DFT results

CaPdSn4 (space group Cmcm) was studied in PET-OMat-S (machine-learned potential), where its volume equals 25.6 Å³ per atom.
BaPbTa2S6 (space group P4/mmm) was studied in PBEsol, where its volume equals 22.0 Å³ per atom.
TaNb2W5 (space group Amm2) was studied in PET-MAD-S 1.6 (machine-learned potential), where its volume equals 16.7 Å³ per atom.
Within MACE-MPA-0 (machine-learned potential), MnCr2B4 (space group Immm) is found to have a volume of 7.8 Å³ per atom.
Within PBEsol, InGaAl4N2As4 (space group C2/m) is found to have a volume of 15.2 Å³ per atom.
Within PET-OMat-S (machine-learned potential), WPtGe (space group Pnma) is found to have a volume of 15.6 Å³ per atom.
Ni2Ge (space group P4/nmm) (under biaxial strain of -2% in the (001) plane) was studied in PBEsol, where its volume equals 11.7 Å³ per atom.
Pb3Cd3SSe5 (space group P3m1) was studied in PET-OMat-S (machine-learned potential), where its volume equals 26.2 Å³ per atom.
Within PBEsol, RuCuZn2 (space group P4/mmm) is found to have a volume of 12.8 Å³ per atom.
Within r2SCAN+rVV10, Cu2Cr3NbS8 (space group R-3m) is found to have a volume of 17.4 Å³ per atom.
Te2O2SeS (space group Pm) (under biaxial strain of +1% in the (001) plane) was studied in SevenNet-l3i5+D3(BJ) (machine-learned potential) (remark: doubtful: it relaxed to a cell whose proportions differ from the given one's by over 8%), where its volume equals 18.0 Å³ per atom.
LaBiH2I4 (space group C2/m) was studied in rVV10, where its volume equals 29.6 Å³ per atom.
MoSi2-type Au2Al was studied in LDA, where its volume equals 15.7 Å³ per atom.
NbPtAg3Pd (space group Pm) (Amm2-ordered) was studied in PBEsol, where its volume equals 16.0 Å³ per atom.
Cu2CdCl4 (space group I-42m) was studied in r2SCAN, where its volume equals 23.2 Å³ per atom.
CoNiGeSi3 (space group R3m) was studied in MACE-MPA-0 (machine-learned potential), where its volume equals 13.8 Å³ per atom.
Cu2TiSe2Te (space group Imm2) was studied in r2SCAN, where its volume equals 23.4 Å³ per atom.
InCdSb (space group R3m) was studied in PBEsol, where its volume equals 27.1 Å³ per atom.
Within r2SCAN, Mg3Ag4Al (space group I4/mmm) is found to have a volume of 17.4 Å³ per atom.
Pt3Te2 (space group R32) was studied in PET-OMat-S (machine-learned potential), where its volume equals 21.7 Å³ per atom.
Within PET-OMAD-S (machine-learned potential), CaK2Se2 (space group P-3m1) is found to have a volume of 30.8 Å³ per atom.
Within PET-OMat-S (machine-learned potential), UCo5Si3 (space group P4/mmm) is found to have a volume of 12.8 Å³ per atom.
Within HSE06, LaAlSiO (space group P63mc) (at p = 7.5 GPa) is found to have a volume of 18.3 Å³ per atom.
CS2 (space group Pbcn) was studied in HSE06+D3, where its volume equals 30.3 Å³ per atom.